DFT results

1. Sc2Se3 (Pnma), +4.5% biaxial strain in the (001) plane: DFT-LDA energy relative to the unstrained cell 35.78 meV/atom, mean in-plane stress, positive in tension 5.929 GPa
2. ordered In0.8Al0.2P0.2As0.8 (Imm2, no. 44), +3% axial strain along [100] at fixed cross-section: SOGGA11 energy relative to the unstrained cell 6.703 meV/atom, uniaxial stress, positive in tension 2.719 GPa
3. Mg2HgZn5Se8 (P3m1), -1.5% uniaxial strain along [11-20]: SevenNet-0 (machine-learned potential) energy relative to the unstrained cell 0.884 meV/atom, uniaxial stress, positive in tension -0.752 GPa
4. ordered ZnS0.4Se0.2Te0.4 (R3m, no. 160), +1.5% axial strain along [1-100] at fixed cross-section: MACE-MPA-0+D3(BJ) (machine-learned potential) energy relative to the unstrained cell 1.378 meV/atom, uniaxial stress, positive in tension 1.234 GPa